Simulation summary

PBEsol gives KSr2AsCl2 (space group P-6m2) a bulk modulus K of 27 GPa.
PBEsol predicts that monoclinic ordered Si0.5Ge0.5 (space group Cm) has a bulk modulus K of 82 GPa.